compound; case; functional; remark; adsorption energy (negative if bound) [eV]; Ead referenced to 0.5 H2 [eV]
atomic H adsorbed on fluorinated wurtzite ZnO(10-10), with 11.9 F per nm²; coverage 0.75 per nm²; rev-vdW-DF2//r²SCAN+rVV10; "not checked against measurements; a self-trapped state could be lower; the gap nearly closes, so it's sensitive to the cell and method; the surface is metastable, as it has a lower form; a bond of the surface opens"; -2.91; -0.48